Calculated properties

| compound | symmetry | case | theory | remark | result | experiment |
|---|---|---|---|---|---|---|
| Pt3TeS2Se3 | Cm | sheet, 1-layer-thick film | DFT (r2SCAN) | doubtful: it includes the strain energy of another functional's geometry | enthalpy of formation -0.4 eV per atom | - |
| NiSnF6 | R-3 | - | PBEsol+U | - | maximum spin magnetic moment on a single atom 1.850 μ_B | - |
| G-phase Ti6Ni7Al16 | - | Ge_Al (12-fold site), 1 in every 16 substituted | DFT (PBEsol) | - | substitutional energy -0.1 eV | - |
| Ta3Mo2Rh | P4/mmm | W_Mo, 1 in every 8 substituted | MACE-MPA-0 (machine-learned potential) | - | substitutional energy 0.2 eV | - |
| ZrSb | Cmcm | (0 1 0) facet, 10.4 Å thick layer | HISS | - | theoretical band gap 0.0 eV | - |
| La4PtSeS2 | P2/m | P substituting for S (site 1 of 2), 1 in 8 | SCAN+rVV10 | doubtful: it includes the strain energy of another functional's geometry | substitutional energy 1.4 eV | - |
| PuZn2 | Fd-3m | - | DFT (PBEsol) | - | cell length a 7.516 Å; mass density 11.73 g/cm3; mean nearest-neighbour distance 2.810 Å; mean nearest-neighbour (NN) distance of zinc for a coordination number of 6 2.657 Å | a = 7.76 Å (Cu2Mg type, Pu-rich limit), density 10.54 g/cm³ (Cu2Mg type, from X-ray cell) |
| Pd2Au3CuSn6 | P-3m1 | (10-10) facet, 10.9 Å thick layer | DFT (r2SCAN) | - | theoretical band gap 0.0 eV | - |
| InSnBi | P3m1 | (11-20) facet, 6.8 Å thick layer | r2SCAN+SOC | - | electron work function 4.0 eV | - |
| PbO2 | Pnma | Pd_Pb, 1 in every 8 substituted | hybrid DFT (HSE06) | - | substitutional energy 1.8 eV | - |
| RhPt2Zn | I4/mmm | (1 0 0) facet, 7.7 Å thick layer | DFT (r2SCAN) | - | electron work function 5.1 eV | - |
| YAu4Zn3 | R-3m | Zr_Y, 1 in every 4 substituted | r2SCAN+SOC | - | density of states N(E) averaged over approximately EF ± 0.4 eV 0.363 states/eV per atom | - |
| CdIn2O4 | I41/amd | As substituting for Cd, 1 in 4 | hybrid DFT (HSE06) | doubtful: the cell isn't fully relaxed | theoretical largest Eg near the Fermi energy 1.495 eV; theoretical energy gap between occupied and unoccupied states 0.000 eV | - |
| Al2B3N5 | I-4m2 | Si_B (site 2 of 2), 16.7% Si doping | AM05 | - | theoretical largest Eg near the Fermi energy 2.470 eV; theoretical energy gap between occupied and unoccupied states 0.000 eV | - |
| HfTi3C2 | P-3m1 | v_C (q = 0) (next to 2 Hf and 4 Ti), 36-atom supercell | hybrid DFT (HSE06) | - | density of states N(E) averaged over approximately EF ± 0.4 eV 0.557 states/eV per atom | - |
| K2RuF2Cl4 | C2/m | v_Ru (q = 0), 36-atom supercell | hybrid DFT (HSE06) | doubtful | theoretical largest Eg near the Fermi energy 0.691 eV | - |